{"compound": "(2×2)-O_hcp/Ru(0001) at θ_O = 0.25", "system": "C atom (bonded to 2 H and 2 C; one of 2 alike) of intact adsorbed trimethyl(pyrrolidino)silane, θ = 0.99 nm⁻²", "method": "r2SCAN+rVV10", "shortest bond length C-H [Å]": 1.09, "longest bond length C-H [Å]": 1.10, "shortest bond length C-C [Å]": 1.53, "longest bond length C-C [Å]": 1.54, "height above the adsorbate-free surface's top heavy atom [Å]": 2.6}
{"compound": "SiO2(101) (α-cristobalite, single SiOH: 4.9 nm⁻²)", "system": "C atom (in a molecule with no bond to the surface; bonded to 3 H and C; one of 2 alike) of intact adsorbed acetone, θ = 0.61 nm⁻²", "method": "r2SCAN+rVV10", "shortest bond length C-H [Å]": 1.09, "longest bond length C-H [Å]": 1.10, "bond length C-C [Å]": 1.49, "height above the adsorbate-free surface's top heavy atom [Å]": 1.7}